Simulation summary

trigonal Sn2PtS6 (P-3m1, No. 164)
functional: PBE+D3(BJ)
static dielectric constant: 16.3

tetragonal Sr2TiSnO6 (I4/m, No. 87)
functional: PBE
static dielectric constant: 35.5

trigonal InAlN2 (P3m1, No. 156), uniaxial strain ∥ [0001]: -4.5%, transverse dimensions constant
functional: PBEsol
remark: doubtful
static dielectric constant: 10.1

1T-hafnium disulfide (P-3m1, No. 164), -2% uniaxial strain parallel to [1-100]
functional: PBE+D3(BJ)
static dielectric constant: 30.8
experiment: unstrained HfS2 (CdI2 type, P-3m1): static permittivity = 20.5 (in the basal plane, 298 K, infrared reflectance)